With ωB97M-V//r²SCAN+rVV10, we obtain for the reaction Y* + 3 F* + 2 Sn(acac)2(g) → Y vacancy + YF(acac)2(g) + 2 SnF(acac)(g) at a top Y atom (originally bonded to 8 F) on (010)-oriented YF3 surface (cell area 1.66 nm²) (remark: r2SCAN+rVV10 missed its lab check on which materials etch) an overall reaction energy per atom removed of 5.00 eV. With RPBE on r²SCAN+rVV10 geometries, we obtain for free-standing h-BN monolayer with one hexagonal ring removed and its 6 rim atoms each terminated with one H, plus one In adatom (remark: the same calculation in r2SCAN+rVV10 missed its lab check) a binding energy (at its deepest site, against the free atom, positive if bound) of 0.05 eV, an energy relative to the free atom (at the transition state for passing through) of 1.38 eV, an energy relative to an adatom on the pristine sheet (at its deepest site) of -0.16 eV and an energy relative to an adatom on the pristine sheet (at the transition state for passing through) of 1.28 eV. With HSE06-D3(BJ)//r²SCAN+rVV10, we obtain for the etch step (*Si)GeHCl2 + HCl(g) → *SiH + GeHCl3(g) (HCl breaking the last Ge-Si back bond) on H-terminated Si(111) (one H per surface Si atom) (in-plane cell area of 1.15 nm²) (remark: its k-points omit Γ, so the gap may be too wide) a calculated gap of the thin slab with its surface states (before the step) of 1.85 eV, a highest occupied level of the slab (before the step, relative to vacuum) of -5.78 eV, a lowest unoccupied level of the slab (before the step, relative to vacuum) of -3.93 eV, a calculated gap of the thin slab with its surface states (at the transition state) of 1.83 eV, a calculated gap of the thin slab with its surface states (after the step, with any gaseous product gone) of 1.85 eV and a highest occupied level of the slab (after the step, with any gaseous product gone, relative to vacuum) of -5.27 eV. With CCSD(T)//ωB97X-D3(BJ), we obtain for the unimolecular decomposition of ZnCl2(CO)(g) to ZnCl(CO)(g) and Cl(g) (remark: not checked against measurements; a ligand is only loosely held, with no true bond) a bond dissociation energy at 0 K of 4.57 eV. Calculations on HCOOH adsorbed on clean TiN(100) (at a gas pressure of 10 Pa, in a 1.16 nm² simulation cell) with transition-state theory on r²SCAN+rVV10 (remark: not checked against measurements) yield a log10 of the equilibrium fractional coverage by the intact molecule, ignoring reactions (250 °C) of -1.6. With DFT-PBEsol, we obtain for Sb substituting for Si at the coincidence interface of B20 CoSi(001) with Ta-terminated WC-type TaN(0001) (one impurity atom per 1.54 nm², near-coincidence match of 8:21 surface cells, in-plane rotation 0°, misfit accommodated by straining TaN -0.5% and -1.5%) (remark: the same calculation in r2SCAN missed its lab check; an idealized interface, with no sites tried inside the TaN; the interface was relaxed in a higher electronic state; the conductor would break within itself first) a Rice-Wang change in the work of separation per solute atom (negative if embrittling) (solute on the TaN fracture surface) of -0.86 eV. Calculations on dissociative electron capture by gaseous ZrF4(PH3) to give ZrF3(PH3)⁻ and atomic fluorine with B2GP-PLYP-D3(BJ)//ωB97X-D3(BJ) (remark: not checked against measurements; a ground state's spin is unsure) yield a thermochemical threshold energy at 0 K of 6.10 eV. Calculations on the reaction Ni(EtCp)* → Ni(cyclo[C(CHCH3)CHCHCHCH])* + H* on Si-terminated NiSi2(111) with rev-vdW-DF2 (remark: this method puts whole depositions too far uphill; a bond is so stretched that an adsorbate may be little more than its pieces) yield a reaction energy (each species adsorbed separately) of -0.09 eV. Calculations on Chevrel-type CdMo6S8 (r2SCAN lattice parameters and atomic positions) with r²SCAN with spin–orbit coupling yield a product ρλ of resistivity and mean free path (constant mean free path, along a) of 34.8 ×10⁻¹⁶ Ω m², a product ρλ of resistivity and mean free path (constant mean free path, along c) of 30.2 ×10⁻¹⁶ Ω m² and a product ρλ of resistivity and mean free path (constant mean free path, from the conductivity's mean over directions) of 33.1 ×10⁻¹⁶ Ω m². With ωB97M-V without VV10//ωB97X-D3(BJ), we obtain for gaseous MoClBr4 (name: tetrabromochloromolybdenum) (remark: not checked against measurements) a mean static electronic polarizability of 22.8 Å³. Calculations on the cleavage of the Si–Ge bond by aqueous HF2⁻ in the Si(GeH3)2F-GeH3 cluster model of SiGe (explicit solvation by 3 further H2O, 1 mol dm⁻³ etchant, by an associative mechanism) with LC-ωPBE-D3(BJ)/SMD//B3LYP-D4 (remark: this method missed its lab check) yield a Gibbs energy of the reactant complex relative to the separated reactants (25 °C) of 26.4 kJ/mol, a Gibbs energy of the first intermediate relative to the separated reactants (adduct, 25 °C) of 25.4 kJ/mol, a Gibbs energy of the second intermediate relative to the separated reactants (with the bond broken and a new group on the center, 25 °C) of 78.6 kJ/mol and a Gibbs energy of the product complex relative to the separated reactants (25 °C) of -67.1 kJ/mol. With HSE06 on r²SCAN+rVV10 geometries, we obtain for polar orthorhombic (Pca21) Hf0.5Zr0.5O2 with Sc on 6.25% of the cation sites and compensating vacancies on 1.56% of the O sites (clamped to the polar phase's (001) plane at -3% biaxial strain, in its own lowest orientation, one quasi-random Hf15Zr15Sc2O63 cell) (remark: not checked against measurements) a highest filled level relative to the polar Pca21 film's (aligned at the anions) of -0.17 eV and a lowest empty level relative to the polar Pca21 film's (aligned at the anions) of -0.12 eV.